Calculated properties

K2Ni2CrSe4 [C2/m] by DFT-r2SCAN => energy of formation -0.8 eV/atom
Y4Ir3Pd [P4/mmm] by DFT-r2SCAN => energy of formation -0.9 eV/atom